## Ni5Pt (No. 65)
r2SCAN results
modulus of rigidity: 96 GPa
Young's modulus (Y): 252 GPa

## Sc4SbS2 (Cmcm)
r2SCAN results
particle elongation (Gibbs–Wulff construction): 1.24
flatness of the Wulff polyhedron: 1.02
area fraction of the dominant facet family in the Wulff shape: 57 %
weighted surface energy γ̄ (Wulff shape): 0.912 J m-2
formation energy ΔE_f for a 5 nm crystallite: -1.426 eV per atom
equilibrium morphology sphericity: 0.89

## Rh3BSb (No. 2)
r2SCAN results
B_0: 194 GPa

## Y2Pt3Cu(01-12) surface (No. 166)
r2SCAN results
WF: 3.67 eV

## SrRh3Ga2 (P6/mmm)
r2SCAN results
crystal density: 8.40 g/cc
E_compound − E_competing phases: -32 meV per atom
atomization energy per atom: 4.67 eV per atom
Fermi-level density of states: 0.44 per eV per atom

## Ni2Te3O8 (No. 15)
r²SCAN+U results
crystal density: 5.64 g/cc
E_compound − E_competing phases: -19 meV per atom

## Sr4(CN2)N2 (Pnma)
r2SCAN results
magnetic moment: 0.00 μB per atom

## xenotime TbPO4
r2SCAN results
remark: 4f moments left out
magnetic moment: 0.00 μB per atom